DFT results

SrTiF6 (11-20) (R-3m, No. 166), t_film = 3.6 Å by r²SCAN → E_surf 0.28 J/m2
VIr2 (I41/amd) by GGA-PBEsol → bulk elastic modulus 331 GPa
Cu2HfSSe2 (001) (C2/m, No. 12), t_film = 6.6 Å by HISS → EA 3.45 eV
Ba4SrGaAl5 (P-6m2, No. 187), neutral barium-site vacancy (16-fold site), 44-atom simulation cell by GGA-PBEsol → N(E) within ~0.4 eV of E_F 0.694 states/eV per atom
Hf5Se4 (110) (I4/m, No. 87), t_film = 21.9 Å by GGA-PBEsol → N(E) within ~0.2 eV of E_F 0.486 states/eV per atom
W2B3 (Imm2, No. 44), neutral tungsten-site vacancy (10-fold site), 25-atom simulation cell by TM → N(E) within ~0.4 eV of E_F 0.237 states/eV per atom
CeCoSi2 (Cmcm, No. 63), gallium substitutional on silicon (3-fold site), site fraction 1/16 by r²SCAN (remark: doubtful: two programs disagree under PBEsol) → N(E) within ~0.4 eV of E_F 1.223 states/eV per atom
VNbO4 (P2/c), (001) surface, 10.0 Å film by v2-sregTM → maximum local spin moment 1.757 μ_B
Sc2Nb2Fe2SiGe3 (Cm) by GGA-PBEsol → volume 15.5 Å3/atom
Zn2SiO4 (I-42m) by LDA (remark: doubtful: it includes the strain energy of another functional's geometry) → ΔE_f -2.32 eV per atom [observed: Zn2SiO4 (trigonal, R-3): formation enthalpy -1642 kJ/mol]
ZrWO4 (110) (I41/amd, No. 141), t_film = 5.2 Å by HSE (remark: doubtful: it includes the strain energy of another functional's geometry) → E_surf 1.29 J/m2
RuCoCuAl (F-43m), (110) surface, 6.1 Å film by GGA-PBEsol (remark: doubtful: the cell's symmetry or starting geometry may have kept it from a lower structure) → work function φ 4.89 eV
In3Al2PSb4 (010) (Cm, No. 8), t_film = 8.8 Å by r²SCAN → E_vac − E_VBM 5.01 eV
TaRh2Zn (I4/mmm) by OFR2 → N(E) within ~0.2 eV of E_F 0.311 states/eV per atom, avg. Fermi velocity v_F 6.320 10⁵ m/s
Ti2Si3Nb2C7 (Cm), Mo substituting for Nb (site 2 of 2), 1 in 6 by r²SCAN → substitution energy E_sub 0.98 eV
Pt2AgSe4 (P2/m, No. 10), neutral silver-site vacancy, 28-atom simulation cell by r²SCAN (remark: doubtful: the moment doesn't fit the electron count, so bands are partly filled on this k-mesh) → net magnetic moment of the simulation cell (spin only) 0.750 μ_B, maximum local spin moment 0.180 μ_B